Simulation summary

ZrS2 in P63mc, Se substituting for S (site 1 of 2), 1 in 16 by rVV10 → energy of substitution 0.61 eV
Zr3AlN2 in P63/mmc, no. 194, substitutional hafnium on the zirconium site (6-fold site), 1/24 substitution by DFT (PBEsol) → energy of substitution 0.06 eV
Mg2Zn2SeTe3 in Pm, no. 6, substitutional arsenic on the selenium site, 1/4 substitution by PET-OMAD-S (machine-learned potential) → energy of substitution 1.42 eV
W2MoS5Te in P3m1, no. 156, substitutional phosphorus on the sulfur site (site 2 of 5), 1/20 substitution by DFT-LDA (remark: doubtful: it includes the strain energy of another functional's geometry) → energy of substitution 1.61 eV
La2Pd3AgGe4 in C222, no. 21, substitutional silicon on the germanium site (site 1 of 3), 1/12 substitution by rev-vdW-DF2 (remark: doubtful: it includes the strain energy of another functional's geometry) → energy of substitution -0.11 eV
Rh3Te8 in R-3, no. 148, substitutional bromine on the tellurium site (4-fold site), 1/24 substitution by HSE06 hybrid DFT (remark: doubtful: it includes the strain energy of another functional's geometry) → energy of substitution 0.76 eV
BaMg9Al3 in C2/m, no. 12, substitutional silver on the magnesium site (10-fold site), 1/36 substitution by PET-OMat-S (machine-learned potential) → energy of substitution -0.55 eV
Ru2B3 in P63/mmc, no. 194, substitutional oxygen on the boron site (6-fold site), 1/24 substitution by DFT (PBEsol) → energy of substitution 2.18 eV
Na2PtS2 in Cmc21, no. 36, substitutional tellurium on the sulfur site (7-fold site), 1/12 substitution by DFT (PBEsol) → energy of substitution 0.89 eV
SiO2 in Ama2, S substituting for O (site 1 of 3), 1 in 32 by r2SCAN+rVV10 → energy of substitution 3.68 eV
LaPt3Sn in P2, no. 3, substitutional bismuth on the tin site, 1/6 substitution by HSE06 hybrid DFT (remark: doubtful: it includes the strain energy of another functional's geometry) → energy of substitution 0.88 eV
Ca2MgPt4Ge3 in C222, no. 21, substitutional nickel on the platinum site (site 2 of 3), 1/12 substitution by r2SCAN meta-GGA → energy of substitution 0.53 eV
zincblende magnesium selenide, substitutional calcium on the magnesium site, 1/27 substitution by r2SCAN meta-GGA → energy of substitution -0.84 eV
Mg3IrZn8 in P3m1, no. 156, substitutional manganese on the magnesium site (next to 4 Mg and 12 Zn), 1/9 substitution by optB88-vdW (remark: doubtful: it includes the strain energy of another functional's geometry) → energy of substitution 0.50 eV
ordered Sc0.5Al0.5N in C2/m, no. 12, substitutional germanium on the aluminum site (site 3 of 3), 1/8 substitution by HSE06 hybrid DFT (remark: doubtful: it includes the strain energy of another functional's geometry) → energy of substitution 4.29 eV
Sr3AlO4F in I4/mcm, no. 140, substitutional lanthanum on the strontium site (10-fold site), 1/12 substitution by PET-OMat-S (machine-learned potential) → energy of substitution -0.22 eV
InGa2As3 in P1, no. 1, substitutional lead on the indium site, 1/6 substitution by PET-OMat-S (machine-learned potential) → energy of substitution 1.03 eV
La2PtCuGe4 in C2, Zr substituting for La (next to 4 Cu, 10 Ge and 1 Pt), 1 in 8 by r2SCAN+SOC (remark: doubtful: it includes the strain energy of another functional's geometry) → energy of substitution 2.38 eV
PtN2 in Pa-3, Cd substituting for Pt, 1 in 16 by PET-MAD-S 1.6 (machine-learned potential) → energy of substitution 1.75 eV
TiHf4NbC6 in P3m1, W substituting for Hf (site 1 of 4), 1 in 16 by DFT (PBEsol) (remark: doubtful) → energy of substitution 1.52 eV
TaZn3 in P4/mmm, no. 123, substitutional copper on the zinc site (next to 4 Ta and 8 Zn), 1/24 substitution by PET-MAD-S 1.6 (machine-learned potential) → energy of substitution -0.02 eV
ε-gallium monoselenide, substitutional lithium on the selenium site (site 1 of 2), 1/16 substitution by rVV10 (remark: doubtful) → energy of substitution 1.75 eV
Zn3Al2Sn3N8 in P-4, no. 81, substitutional germanium on the aluminum site (site 2 of 2), 1/4 substitution by r2SCAN+D3(BJ)-ATM → energy of substitution 2.94 eV
SrScPd2Al in I-4m2, Sn substituting for Al, 1 in 5 by r2SCAN meta-GGA → energy of substitution -0.14 eV
Ag5Cu3 in P4mm, Fe substituting for Cu (site 1 of 3), 1 in 12 by r2SCAN+rVV10 (remark: doubtful: it includes the strain energy of another functional's geometry) → energy of substitution 0.82 eV
Hf2TiS2Se4 in P-3m1, Nb substituting for Hf, 1 in 8 by rev-vdW-DF2 (remark: doubtful: it includes the strain energy of another functional's geometry) → energy of substitution 1.63 eV
Ge11Si5 in P1, C substituting for Ge (site 1 of 11), 1 in 44 by HSE06 hybrid DFT (remark: doubtful: the cell isn't fully relaxed) → energy of substitution 2.14 eV
ScZrGa4 in F-43m, no. 216, substitutional titanium on the zirconium site, 1/4 substitution by HSE06 hybrid DFT → energy of substitution 0.83 eV
V3S4 in P63/m, Ti substituting for V, 1 in 12 by PET-OMat-S (machine-learned potential) → energy of substitution -1.00 eV
TaNb2MoC2 in P3m1, Zr substituting for Ta, 1 in 4 by HSE06 hybrid DFT → energy of substitution 0.16 eV
Cd4Zn3SeTe6 in R3m, no. 160, substitutional antimony on the tellurium site (site 3 of 6), 1/18 substitution by PET-OMat-S (machine-learned potential) → energy of substitution 1.40 eV
Zr3Te in P4/mmm, no. 123, substitutional selenium on the tellurium site, 1/8 substitution by DFT (PBEsol) → energy of substitution -0.20 eV